{"formula": "substitutional fluorine impurity (F_O) in an amorphous oxide of In and Zn in the atomic ratio 1:3", "case": "substituting for O that had Zn neighbors at 1.95, 2.00 and 2.03 Å and one In at 2.05 Å, Fermi energy at the conduction band edge, with respect to ½F2 and ½O2", "xc": "HSE06", "remark": "a learned potential made the glass; not checked against measurements; one site in one model; includes a lasting rearrangement of the glass", "formation energy of the defect in the -1 charge state [eV]": 2.05}
{"formula": "monoclinic HfO2", "sg": "P21/c", "case": "In on Hf's site next to a vacancy of O, on the O site with 3 Hf neighbours at a mean 2.08 Å, net spin 0 μB at charge -1 and 1 μB at charge -2", "xc": "DD-r²SCAN", "trap level E_t − E_v (-/2-) [eV]": 5.98, "trap depth E_c − E_t (-/2-) [eV]": 0.60}
{"formula": "amorphous In-Zn oxide (In:Zn = 1:1)", "case": "O atom (neighbours Zn at 1.94 Å (which has 4 O), Zn at 1.97 Å (4 O), In at 2.13 Å (6 O); 2.43 Å from the defect) at an O vacancy (charge +2; the missing O was bonded to 4 In; nearest metals In at 2.1 Å, In at 2.3 Å, In at 2.3 Å, In at 2.6 Å and Zn at 3.0 Å), 1 eV broadening, energy scale calibrated to ZnO's measured peak", "xc": "r²SCAN with half a core hole", "remark": "not checked against measurements; a learned potential made the glass", "O K-edge absorption cross section at the 1st of 2 peaks [Mb]": 0.80, "O K-edge absorption cross section at the 2nd of 2 peaks [Mb]": 0.99}
{"formula": "gas-phase dissociative electron attachment e⁻ + Zn(OH)(hfac) → Zn(hfac)⁻ + OH", "case": "hfac: hexafluoroacetylacetonato", "xc": "ωB97M-V//ωB97X-D3(BJ)", "remark": "not checked against measurements", "0 K thermochemical limit for the reaction [eV]": 1.69}
{"formula": "clean (110)-oriented RuAl surface", "case": "N atom (in H4NSi3; bonded to 3 Si) of reacted trisilylamine (split into H4NSi3 (on Al and Ru) and 5 × H (on Ru)), at a coverage of 1.00/nm²", "xc": "r²SCAN on r²SCAN+rVV10 geometries", "remark": "other products may be lower", "ground-state partial charge on N from Bader analysis [e]": -2.35, "Bader charge on core-ionised N, counting the hole's positive charge [e]": -1.81, "ΔN_Bader of the adsorbate (core-hole state minus ground state, overestimates charge transfer)": 1.01}
{"formula": "amorphous mixed oxide of indium, gallium and zinc in the atomic proportions 2:3:1", "case": "O atom (bonded to 1 In and 2 Ga at 1.85 to 2.14 Å) (the higher in coupling of 2 such), undefected host, quenched structure no. 2", "xc": "r²SCAN with semicore states", "remark": "such values missed their lab check; a learned potential made the glass", "C_Q (e²qQ/h) of ¹⁷O [MHz]": 6.01}
{"formula": "bare Pt(111) versus amorphous SiO2 with 4.1 OH per nm²", "case": "initial uptake of Mo(CO)6 with no inhibitor, precursor at 10 Pa", "xc": "transition-state theory on optB88-vdW//r²SCAN+rVV10 (no better than guessing on published processes)", "remark": "r2SCAN+rVV10 missed its lab check on sticking probabilities; first steps on ideal surfaces, not a film's selectivity; one patch of a glass that a learned potential made; the slab has a lower form; this approach missed its lab check on selectivity; uptake on Pt(111) may be too high", "log10 of the uptake rate ratio of Pt(111) to SiO2 at 150 °C": 7.1, "log10 of the uptake rate ratio of Pt(111) to SiO2 at 250 °C": 6.6, "log10 of the uptake rate ratio of Pt(111) to SiO2 at 350 °C": 6.2}
{"formula": "complex formation step CH4N2S + [Fe(H2O)6]³⁺ ⇌ [Fe(CH4N2S)(H2O)5]³⁺ + H2O in aqueous medium", "case": "ligand, in any protonation state: thiourea", "xc": "ωB97M-V/SMD//B3LYP-D4 with no outer waters", "remark": "this method missed its lab check; the method's mean absolute error on like measurements is 8.1 log units", "log₁₀ K_bind (25 °C)": 2.6, "standard reaction Gibbs energy at 25 °C [kJ mol⁻¹]": -14.6}
{"formula": "amorphous mixed oxide of indium, gallium and zinc in the atomic proportions 3:1:1", "case": "In atom (bonded to 5 O; to 6 O without the defect; 3.86 Å from the defect) at an O vacancy (charge 0; the missing O was bonded to 3 In and 1 Ga; nearest metals Ga at 1.6 Å, In at 1.8 Å, In at 2.4 Å, In at 2.7 Å and In at 3.4 Å)", "xc": "LAK on r²SCAN geometries", "remark": "such values missed their lab check, which had only other elements; a learned potential made the glass", "C_Q(¹¹⁵In) [MHz]": 255}
{"formula": "H at the asymmetric 35.4° grain boundary (1 -4 1)/(-11 -4 5) (Σ27) in L12 Al3Sc", "case": "minimum-energy arrangement found, solute density 1.88 atoms nm⁻²", "xc": "r2SCAN", "remark": "not checked against measurements", "mean energy of segregation per solute atom from its most stable position in bulk Al3Sc (negative if exothermic) [eV]": -0.91}
{"formula": "reaction of the silicon oxynitride model cluster Si(NHSiH3)2(OH)-OSiH3 with H3PO4 in water to break the Si–O bond", "case": "3 added explicit waters, c(etchant) = 1 mol/L, along the associative path", "xc": "PBE0-D3(BJ)/SMD//B3LYP-D4", "remark": "this method missed its lab check; the change with temperature is unreliable", "log10 of the Eyring rate constant per bond (s⁻¹) at 80 °C and 1 M etchant": 1.4, "log10 of the Eyring rate constant per bond (s⁻¹) at 160 °C and 1 M etchant": 1.2}
{"formula": "polar o-HfO2 co-doped with cation-site Y (12.5%) and anion-site F (6.25%)", "case": "fully relaxed Hf28Y4O60F4 supercell, one special quasi-random structure", "xc": "r²SCAN+rVV10", "average Born effective charge of Y [e]": 3.97, "average Born effective charge of Hf [e]": 5.13, "average Born effective charge of O [e]": -2.56, "average Born effective charge of F [e]": -1.54}
{"formula": "organosilica glass (SiCOH) with Si:CH3 = 3:2 (model composition Si27C18O45H54)", "case": "reaction Si-O + HCl → Si-Cl + H-O of one molecule with one Si-O bond, minimum from a search over such bonds", "xc": "PBE0-D3(BJ) on r²SCAN+rVV10 geometries", "remark": "barely checked against measurements; the glass is a bond-switching model; probably about 0.2 eV too low, to judge by coupled cluster on molecules", "transition state energy E_TS (referenced to the free gas and pristine glass) [eV]": 0.76}
{"formula": "alpha-quartz SiO2", "sg": "P3221", "case": "C on O's site next to Ge on Si's site, charge -1, spin 1/2, about C1 symmetry, nucleus: O with 2 Si at 1.61 to 1.62 Å, 3.53 Å from the atom with the most spin", "xc": "HSE06", "Fermi contact hyperfine coupling a_iso of ¹⁷O [MHz]": -3.18, "anisotropic ¹⁷O hyperfine coupling constant b (A∥ = a + 2b) [MHz]": -0.71, "¹⁷O quadrupolar coupling constant C_Q [MHz]": -5.59, "nuclear quadrupole coupling asymmetry η": 0.18, "net unpaired spin inside the atomic Voronoi polyhedron [electrons]": 0.009, "net p-electron spin within the atom's projector augmented-wave sphere [electrons]": 0.002}
{"formula": "perovskite RbTaO3", "case": "stress-free, space group Amm2, pseudocubic axes a ≤ b ≤ c", "xc": "r²SCAN+rVV10", "remark": "not checked against measurements; one mode may be slightly unstable", "mean interoctahedral B–X–B bond angle [°]": 176.0}
{"formula": "gas-phase reaction SiMe2(OMe)2 + NH3 → SiMe(NH2)(OMe)2 + CH4", "xc": "transition-state theory on PBE0-D3(BJ)", "remark": "not checked against measurements; the barrier from the reactants' complex may be much higher", "decadic logarithm of the rate per molecule (s⁻¹) at T = 200 °C with 100 Pa of the co-reactant": -19.2, "decadic logarithm of the rate per molecule (s⁻¹) at T = 300 °C with 100 Pa of the co-reactant": -15.4, "decadic logarithm of the rate per molecule (s⁻¹) at T = 400 °C with 100 Pa of the co-reactant": -12.8}
{"formula": "clean Si0.25Ge0.75(001)-2×1", "case": "band of the umbrella of SiH3 bonded to Si (one mode per cell) at the reacting site after the step SiH4(g) → SiH3* + H* (at the two atoms of one dimer (bare Si and bare Si)), A_cell = 2.5 nm²", "xc": "PBEsol", "remark": "not checked against measurements; the product may have lower forms", "IR intensity per cell with the field normal to the surface [km/mol]": 110}
{"formula": "scandium-doped TiO2 anatase with interstitial lithium (2 Sc in place of Ti and 2 Li_int in 8 formula units)", "case": "lowest-energy config. found, stress = 0, SG C2/m, ideal anatase axes, a ≤ b", "xc": "LDA", "remark": "the same calculation in r2SCAN+rVV10 missed its lab check; functionals give different space groups", "polar soft-mode frequency ω_SM along a [cm-1]": 81, "soft-mode wavenumber along b [cm-1]": 103, "soft-mode frequency ω_s in the c direction [cm-1]": 355, "fraction of the a-axis ionic permittivity due to the soft mode": 0.11, "proportion of the ionic dielectric response along b arising from the soft phonon": 0.83, "fractional soft-mode contribution to ε_ion along c": 0.35}
{"formula": "insertion reaction ZrCl4 + SiCl2 → Zr(SiCl3)Cl3 in the gas phase", "xc": "collision-limit rate theory on PW6B95-D3(BJ)//ωB97X-D3(BJ)", "remark": "the same calculation in ωB97M-V missed its lab check on rates; no saddle was found, and the real rate may be far lower; may be far slower at low pressure; the bond is only partly broken in the product", "upper bound on log10(k_∞/cm³ molecule⁻¹ s⁻¹) at 100 °C": -9.6, "upper bound on log10(k_∞/cm³ molecule⁻¹ s⁻¹) at 200 °C": -9.8, "upper bound on log10(k_∞/cm³ molecule⁻¹ s⁻¹) at 300 °C": -10.3, "upper bound on log10(k_∞/cm³ molecule⁻¹ s⁻¹) at 400 °C": -10.8}
{"formula": "amorphous Ga2O3", "case": "Ga atom (bonded to 5 O; to 4 O without the defect; 2.37 Å from the defect) at interstitial H (charge -1; as a hydroxyl; nearest metals Ga at 2.4 Å, Ga at 2.4 Å, Ga at 2.5 Å, Ga at 2.8 Å and Ga at 3.2 Å)", "xc": "LAK on r²SCAN geometries", "remark": "such values missed their lab check; a learned potential made the glass; metals trap two of the electrons, and in HSE06 such forms are almost never as stable as charge +1; includes a lasting rearrangement of the glass", "C_Q(⁷¹Ga) [MHz]": 19.5}
{"formula": "initial complex of RhCl(CO)2 with Al(CH3)3 on the gas-phase ligand-exchange pathway to Rh(CH3)(CO)2 + Al(CH3)2Cl", "case": "S = 0", "xc": "ωB97X-D3(BJ)", "Al–Cl separation for the bond created by the reaction [Å]": 3.36, "Mayer bond order of the Al–Cl bond formed in the reaction": 0.00}
{"formula": "bare (110)-oriented tungsten surface", "case": "ordered monolayer of the amine C10H6F17N (R-NH2 → RNH2*, R = 1H,1H,2H,2H-perfluorodecyl), surface density 2.83 molecules per nm², 1 in each cell", "xc": "optB88-vdW on rev-vdW-DF2 geometries", "remark": "this kind of calculation missed its lab check; such changes were mostly too negative; noisy by about 0.05 eV", "work-function modification Δϕ due to the coating [eV]": -1.37}
{"formula": "the reaction Si2H6* + I* → SiH3SiH2* + HI* on Cu(111)", "xc": "harmonic transition-state theory on rev-vdW-DF2", "remark": "this method missed its lab check on barriers; close to its periodic image, so may depend on the cell's size; only an estimate, as no saddle converged", "log10 of the reverse rate constant in s⁻¹ at 300 °C, per site at unit coverages": 11.5}
{"formula": "Ca2Pd3Ge", "sg": "#166", "case": "at the r2SCAN equilibrium geometry", "xc": "r²SCAN with spin–orbit coupling + Boltzmann transport with a constant mean free path", "remark": "the same calculation in r2SCAN missed its lab check; a component's sign depends on the scattering that is assumed", "normal Hall coefficient at 295 K (low field along a, negative for n-type conduction) [×10⁻¹⁰ m³/C]": -4.00, "295 K low-field ordinary Hall coefficient (B along c, electrons negative, holes positive) [×10⁻¹⁰ m³/C]": -0.410, "ordinary R_H at 295 K (low-field limit, directional average, negative if electron-like) [×10⁻¹⁰ m³/C]": -2.80}